NiAl₂ (I4/mmm), neutral Cᵢ defect, supercell of 27 atoms by PBE → near-Fermi-level density of states (DOS, window half-width ≈ 0.4 eV) 0.335 states/eV per atom
rock-salt BaS (Fm-3m), (001) surface, 19.3 Å film by PBE → CBM depth below vacuum 2.13 eV; vs measured: BaS (cubic, Fm-3m): electron affinity = 0.84 eV (800 K)
(010) Cd₂HgS₂Se surface (Cm), thickness t = 6.2 Å by HSE06@PBE → calculated lowest direct bandgap 2.195 eV
TaHfSe₄ (P6̄m2), Br_{Se} defect (next to 3 Hf), sublattice concentration 1/16 by PBE (remark: doubtful: it includes the strain energy of another functional's geometry) → energy of substitution -0.74 eV
(110) zinc-blende boron phosphide surface, thickness t = 9.6 Å by r²SCAN+D4 → E_surf 2.32 J/m^2
ScBiSb₂Te₆, neutral Bi_{Te} defect (site 5 of 6) in a sheet, supercell of 20 atoms by HSE06 (remark: doubtful) → E_vac − E_F 5.74 eV
(010) silica surface (Cc), thickness t = 4.4 Å by Tersoff (force field) → E_surf 2.11 J/m^2; vs measured: SiO2 (phase not stated): mean surface energy = 0.287 J/m² (surface free energy in vacuo)
Li₇Mg (Im3̄m) by PBE → near-Fermi-level density of states (DOS, window half-width ≈ 0.4 eV) 0.460 states/eV per atom, Γ-point frequency of the computational cell's topmost phonon branch 355.4 cm-1
zinc-blende cadmium selenide (F4̄3m), Te_{Se} defect, sublattice concentration 1/16 by LDA → energy of substitution 0.43 eV
Ni3Te2 (P21/m), (010) surface, 5.6 Å film by PBE (remark: doubtful: it includes the strain energy of another functional's geometry) → E_surf 0.82 J/m^2
BaCl2, (10-10) film, about 14 Å thick, with I for the outermost Cl by HSE06@PBE → calculated bandgap 4.61 eV
(112̄0) Al₂PAs surface (R3m), thickness t = 13.9 Å by PBE → ionisation energy 5.45 eV
zirconium ditelluride (P3̄m1), freestanding sheet, 2L by LDA → E_vac − E_F 5.13 eV
(100) R-niobium pentoxide surface, thickness t = 12.9 Å by RPBE → calculated bandgap 1.16 eV; vs measured: bulk Nb2O5 (phase not stated): band gap = 3.4 eV (approximate)
(0001) ilmenite-type zinc metatitanate surface (R3̄), thickness t = 4.6 Å by WC → calculated bandgap 2.87 eV; vs measured: bulk ZnTiO3 (R-3): band gap = 3.1 eV
(010) InAl₃As₄ surface (Cm), thickness t = 4.1 Å by PBEsol → mean distance to the closest neighbouring atom 2.426 angstrom, slab thickness between the outermost nuclei 2.859 angstrom, shortest interatomic distance d_min 2.403 angstrom
(101̄1) trigonal tellurium surface, thickness t = 14.8 Å by LDA → E_vac − E_F 4.80 eV; vs measured: Te (P3121): work function = 4.7 eV (contact potential)
cristobalite-like boron phosphate, Si_{P} defect, sublattice concentration 1/5 by optB88-vdW → net magnetic moment of the simulation cell (spin only) 1 μ_B, maximum atom-resolved spin moment 0.201 μ_B
PdInSn (P3m1) by r2SCAN → near-Fermi-level density of states (DOS, window half-width ≈ 0.2 eV) 0.349 states/eV per atom, average v_F 8.834 10⁵ m/s
CuAu-ordered InGaP2 (P-4m2), Cd substituting for Ga, 1 in 8 by PBEsol → a-axis length 4.008 angstrom, cell length c 5.700 angstrom, mean dopant–neighbour distance over the 4 closest atoms 2.521 angstrom, lattice volume change on a per-atom basis 1.124 %
K₂ClBr (R3̄m), O_{Cl} defect, sublattice concentration 1/7 by PBEsol → net magnetic moment of the simulation cell (spin only) 0.999 μ_B, maximum atom-resolved spin moment 0.731 μ_B
sodium selenide, (110)-oriented film, about 10 Å thick, with lithium in place of the outermost sodium by r2SCAN → ionisation energy 5.48 eV
(010) AlGa₅As₆ surface (Cm), thickness t = 6.1 Å by PBE → CBM depth below vacuum 4.75 eV
HfTiV₂O₈ (Immm), N_{O} defect (next to 1 Ti and 2 V), N doping level: 4.17% by PBEsol → a-axis length 5.948 angstrom, unit cell dimension b 6.453 angstrom, cell length c 6.733 angstrom, mean dopant–neighbour distance over the 3 closest atoms 1.988 angstrom, lattice volume change on a per-atom basis 2.164 %